Calculated properties

According to LDA, the (112̄0) face of CdHgSSe (R3m, rhombohedral) (8.6 Å thick film) (remark: doubtful: it includes the strain energy of another functional's geometry) has a surface energy per unit area of 0.4 J/m².